Calculated properties

At the HSE06 level, a (100)-oriented matlockite-type BaFI surface (P4/nmm, no. 129) (9.2 Å thick film) shows a calculated energy band gap of 4.6 eV.
According to HISS, a (10-10)-oriented InSbTe2 surface (R-3m, no. 166) (3.8 Å thick film) has a calculated energy band gap of 0.0 eV.
According to PBEsol+U+SOC, a (010)-oriented ZnVO3 surface (Cmcm, no. 63) (5.1 Å thick film) has a calculated energy band gap of 2.1 eV.
At the HSE06 level, DyNi2Ge2 (I4/mmm, no. 139) shows a calculated energy band gap of 0.0 eV.
According to r2SCAN+D4, Sr2CaAs2O8 (R-3m, no. 166) has a calculated energy band gap of 4.9 eV.
At the sX-LDA level, a (001)-oriented CsInBr2 surface (C2/c, no. 15) (10.0 Å thick film) shows a calculated energy band gap of 2.6 eV.
At the HSE06 level, a (11-20)-oriented Cr2MoVN4 surface (P-6m2, no. 187) (5.5 Å thick film) shows a calculated energy band gap of 0.0 eV.
At the BEEF-vdW level, a (100)-oriented Pt4Pd3 surface (Immm, no. 71) (4.1 Å thick film) shows a calculated energy band gap of 0.0 eV.
According to MS1, a (100)-oriented Ruddlesden-Popper Ba2SnO4 surface (6.2 Å thick film) has a calculated energy band gap of 2.1 eV.
According to PBEsol, a (10-10)-oriented CaLa2ZrO6 surface (R-3, no. 148) (3.4 Å thick film) has a calculated energy band gap of 2.9 eV.
At the HSE06 level, a (100)-oriented MgTiIrPt surface (I-4m2, no. 119) (4.1 Å thick film) shows a calculated energy band gap of 0.0 eV.
According to r2SCAN, RuIrNi2Al4 (R-3m, no. 166) has a calculated energy band gap of 0.0 eV.
According to GW (G0W0@r2SCAN), a 2D sheet of Zr3TiS8 (R-3m, no. 166) (2-layer slab) has a calculated energy band gap of 1.9 eV.
According to HSE12s, a (001)-oriented pyrite-type SnN2 surface (10.2 Å thick film) has a calculated energy band gap of 1.2 eV.
According to HSE06, Ge2Si5C (Cm, no. 8) (remark: doubtful) has a calculated energy band gap of 0.2 eV.
According to HSE12s+SOC, Ca4MgIn3 (R-3m, no. 166) has a calculated energy band gap of 0.0 eV.
At the TM level, MoOBrCl3 (P1) shows a calculated energy band gap of 1.0 eV.
According to HSE06, a (11-20)-oriented SrPtSb surface (P-6m2, no. 187) (6.8 Å thick film) has a calculated energy band gap of 0.0 eV.
At the LDA level, Co2Ni3Al5 (C2/m, no. 12) shows a calculated energy band gap of 0.0 eV.
At the HSE06 level, Cd3Zn2SSe4 (R3m, no. 160) shows a calculated energy band gap of 1.6 eV.
According to PBEsol, a (010)-oriented Mg5CdS6 surface (C2/m, no. 12) (11.1 Å thick film) has a calculated energy band gap of 1.5 eV.
At the HSE06 level, a (11-20)-oriented SrCaAu2Ga2 surface (P-3m1, no. 164) (6.8 Å thick film) shows a calculated energy band gap of 0.0 eV.
At the r2SCAN level, Ni3Cd4 (I4/mmm, no. 139) shows a calculated energy band gap of 0.0 eV.
According to HSE12s, a (100)-oriented Li3ClI2 surface (Imm2, no. 44) (6.4 Å thick film) has a calculated energy band gap of 5.4 eV.
According to HISS, Sc3FeC4 (Immm, no. 71) has a calculated energy band gap of 0.0 eV. Experimentally, Sc3FeC4 (Immm) has a band gap of 0 eV (a metal, no gap).
At the N12-SX level, Cs2MgCl4 (I4/mmm, no. 139) shows a calculated energy band gap of 6.3 eV.
At the LDA level, Cd10S2Te3Se5 (Pm, no. 6) (remark: doubtful: the gap is so narrow that the bands may be crossed or inverted) shows a calculated energy band gap of 0.0 eV.
According to HSE06, La3Rh4Ga2 (C2/m, no. 12) has a calculated energy band gap of 0.0 eV.
According to HSE06, YCo2AlC (Cmcm, no. 63) has a calculated energy band gap of 0.0 eV.
At the HSE06 level, Ca2Fe2Ge2N (C2/m, no. 12) shows a calculated energy band gap of 0.0 eV.
According to PBEsol, a (110) surface slab of La3Ag2Zn (approx. thickness: 11 Å, orientation: {110} (parent cubic basis), substitution: Y for outermost La) has a calculated energy band gap of 0.0 eV.
According to PBEsol, Ti6CoCu5 (C2/m, no. 12) has a calculated energy band gap of 0.0 eV.